4H-SiC (P63mc), O–vacancy complex (OC–VC), 4H host, one h and one k site of the C sublattice, -1 charge state, spin-1/2, near-Cs symmetry by DD-PBE0 on HSE06 geometries => net spin on all the C atoms 0.32 electrons, net spin on all the O atoms 0.03 electrons, net spin on all the Si atoms 0.65 electrons